First-principles data

compound	space group	method	energy relative to the Pmmm order [meV/atom]
orthorhombic Cd3MgS3Se	Pmm2	PBEsol	-3.736